First-principles data

At the SevenNet-0 (machine-learned potential) level, rhombohedral Ti2CoVSi2 (R3m, #160) shows a polycrystalline shear modulus in the Voigt-Reuss-Hill approximation of 45.63 GPa, a Young's modulus E in the Hill approximation of 124.4 GPa, an elastic constant C11 of 217.1 GPa, an elastic constant C12 of 150.0 GPa, an elastic constant C13 of 97.40 GPa and an elastic constant C33 of 245.4 GPa.

At the PET-MAD-S 1.6 (machine-learned potential) level, tetragonal BeCd4Te5 (I-4, #82) shows a polycrystalline shear modulus in the Voigt-Reuss-Hill approximation of 16.29 GPa, a Young's modulus E in the Hill approximation of 43.19 GPa, an elastic constant C11 of 59.06 GPa, an elastic constant C12 of 29.65 GPa, an elastic constant C13 of 34.86 GPa and an elastic constant C33 of 54.57 GPa.